First-principles data

(031) TaPt<sub>2</sub> surface (Immm)
functional: r²SCAN
work function: 4.99 eV

Ti2Ge (P-62m)
functional: r²SCAN
shear modulus: 81 GPa
Young's modulus: 205 GPa

KAu<sub>8</sub>Ga<sub>14</sub> (I4mm)
functional: r2SCAN+rVV10
bulk modulus: 86 GPa

Pb<sub>2</sub>SnAs<sub>2</sub> (R-3m)
functional: r²SCAN
root-mean-square Fermi velocity: 8.28 10⁵ m/s
plasma frequency along a: 3.48 eV
plasma frequency along b: 3.48 eV
plasma frequency along c: 4.52 eV

(0001) AlGeS surface (R-3m)
functional: r2SCAN+D4
surface energy: 0.11 J/m²

CrTiNbO6 (P312)
functional: r2SCANh
magnetic moment: 0.00 μB per atom

NaAl<sub>3</sub>(N<sub>3</sub>)N<sub>3</sub> (Pmn2<sub>1</sub>)
functional: HSE06
calculated least direct gap: 4.27 eV

LiScO2 (I41/amd)
functional: r²SCAN
formation energy: -3.26 eV per atom